Calculated properties

compound & system & theory & remark & isotropic HFCC of ⁸⁹Y [MHz] & anisotropic ⁸⁹Y hyperfine parameter b (A∥ = a + 2b) [MHz] \\
\hline
cubic Y$_{2}$O$_{3}$ & Ge–Al complex ($\mathrm{Ge_{Y}}$–$\mathrm{Al_{Y}}$), charge 0, spin 1/2, on the Y site with 6 O at a mean 2.28 Å and the Y site with 6 O at a mean 2.28 Å, about C1 symmetry, nucleus: Y with 6 O at 2.25 to 2.37 Å, 3.79 Å from the atom with the most spin & HSE06 hybrid DFT & this charge is never the stable one; the isotropic part lacks core polarization & -7.04 & -0.78 \\